Computed values

PET-MAD-S 1.6 (machine-learned potential) run on Ga₂Te₅ (space group I4/m), substitutional zirconium impurity at the gallium site, 1 out of 8 finished: substitution energy = -0.72 eV
MACE-MPA-0 (machine-learned potential) run on In₄Al₃P₂As₅ (space group Cm), substitutional tin impurity at the arsenic site (site 1 of 5), 1 out of 15 finished: substitution energy = 1.12 eV
rVV10 run on SnGe₃Te₄ (space group Pm), substitutional boron impurity at the germanium site (site 2 of 3), 1 out of 12 finished: substitution energy = 2.67 eV
MACE-MPA-0 (machine-learned potential) run on FeSi-type RuSi (space group P2₁3), substitutional tellurium impurity at the ruthenium site, 1 out of 16 finished: substitution energy = 4.58 eV
r2SCAN+rVV10 run on hexagonal perovskite BaNiO₃, substitutional rhodium impurity at the nickel site, 1 out of 6 finished: substitution energy = 0.88 eV
r2SCAN+SOC run on Mg₉LaY₂ (space group R3̄m), substitutional barium impurity at the lanthanum site, 1 out of 4 (remark: doubtful: it includes the strain energy of another functional's geometry) finished: substitution energy = 0.20 eV
HSE06 run on Hf₅Co₂Sb (space group Fmmm), substitutional molybdenum impurity at the hafnium site (3-fold site), 1 out of 20 (remark: doubtful: it includes the strain energy of another functional's geometry) finished: substitution energy = 1.23 eV
SevenNet-l3i5 (machine-learned potential) run on α-SnO, substitutional lutetium impurity at the tin site, 1 out of 16 (remark: doubtful: it includes the strain energy of another functional's geometry) finished: substitution energy = -3.41 eV
HSE06+D3(BJ) run on 6R-TaS₂, substitutional nitrogen impurity at the sulfur site (site 1 of 4), 1 out of 16 (remark: doubtful: the cells may differ in a second way, such as a distortion that only some of them made, so their differences needn't come from the stated change) finished: substitution energy = 0.85 eV
r2SCAN+D3(BJ)-ATM run on Bi₁₀Se₃ (space group R3̄m), substitutional phosphorus impurity at the selenium site (3-fold site), 1 out of 12 finished: substitution energy = 1.01 eV
optB88-vdW run on MgPt7Ge2Bi2 (space group Fmmm), Al substituting for Ge, 1 in 4 (remark: doubtful: it includes the strain energy of another functional's geometry) finished: substitution energy = -0.54 eV
vdW-DF-cx run on TeO₃ (space group R3̄c), substitutional yttrium impurity at the tellurium site, 1 out of 8 (remark: doubtful: it includes the strain energy of another functional's geometry) finished: substitution energy = -1.56 eV
HSE06 run on Cu₃TeS₃F (space group R3m), substitutional aluminum impurity at the tellurium site, 1 out of 4 finished: substitution energy = -3.25 eV
vdW-DF-C09 run on Ba₅Ag (space group P4/mmm), substitutional platinum impurity at the silver site, 1 out of 4 (remark: doubtful: it includes the strain energy of another functional's geometry) finished: substitution energy = -1.34 eV
MACE-MPA-0 (machine-learned potential) run on NiBiTe (space group Pmn21), Co substituting for Ni, 1 in 8 finished: substitution energy = 0.26 eV
PET-OMat-S (machine-learned potential) run on Ca₂AgAl₇ (space group C222), substitutional tin impurity at the aluminum site (site 4 of 5), 1 out of 21 finished: substitution energy = 0.01 eV